Calculated properties

ZnMnCl4 [R-3m] / r2SCAN+U+rVV10 / formation enthalpy -1.48 eV per atom
MgNbN2 [I4_1/amd] / r2SCAN / formation enthalpy -1.25 eV per atom
Hg3InI4 [Cmcm], (112)-oriented surface / r2SCAN+rVV10 / E_surf 0.19 J/m^2
post-perovskite MgGeO3 [Cmcm], interstitial P / r2SCAN, against HSE06's band edges / donor level below the CBM 1.24 eV / min(ET − EV, EC − ET) for the deepest defect level 2.17 eV
FeCo6Ga3 [P2_1/m] / r2SCAN, with faces that a learned potential relaxed and DFT didn't / E_form of a 5 nm particle from MLFF-relaxed slabs not re-relaxed in DFT 0.053 eV per atom
Zn3Mn2Ta4O16 [P1], (01-1)-oriented surface / r2SCAN (remark: may be polar) / E_surf 1.10 J/m^2
Ta11InSi24 [C2] / r2SCAN / formation enthalpy -0.32 eV per atom
PdV2O6 [C2/c] / r2SCANh / average volume per atom 13.9 Å^3/atom
MgZn15Be16Se32 [I-4] / B3LYP / calculated band gap with SOC 3.59 eV / density 4.61 g/cm^3 / energy above the lowest-energy combination of other phases 20 meV per atom
CaPtSi [P21/c] / r2SCAN / average volume per atom 19.9 Å^3/atom
YTa(AsO4)2(SeO4) [Cc] / HSE06 / calculated smallest valence-to-conduction band separation at the same k-point 4.91 eV / calculated band gap with SOC 4.88 eV
ordered InSb0.5P0.5 [P-4m2] / HSE06+D3 / calculated smallest valence-to-conduction band separation at the same k-point 0.53 eV / calculated band gap with SOC 0.34 eV / density 5.50 g/cm^3 / energy above the lowest-energy combination of other phases 53 meV per atom